Computed values

At the PET-OMat-S+D3(BJ) (machine-learned potential) level, C12H12N2Te2 (P-1) (remark: without LO-TO splitting) shows a highest zone-center phonon of 3132 cm⁻¹.